Computed values

compound	symmetry	functional	result
CdGdCsO₃	No. 63	r2SCAN meta-GGA	calculated least direct gap 2.75 eV
PdZnLa₂O₆	No. 148	HSE06 hybrid DFT	calculated least direct gap 3.05 eV; calculated band gap with spin-orbit coupling 3.05 eV
PuPa₂SrO₈	No. 119	HSE06 hybrid DFT	calculated least direct gap 2.89 eV
Cs2UI4F2	C2/m	HSE06 hybrid DFT	calculated least direct gap 3.40 eV
U₄ThO₁₀	No. 5	HSE06 hybrid DFT	calculated least direct gap 2.70 eV
CsAg3F6	P1	HSE06 hybrid DFT	calculated least direct gap 2.19 eV
VCa₄F₁₀	No. 12	r2SCAN+U	calculated least direct gap 2.73 eV
K3YU2O9	P-3m1	r2SCAN meta-GGA	calculated least direct gap 2.30 eV; calculated band gap with spin-orbit coupling 1.86 eV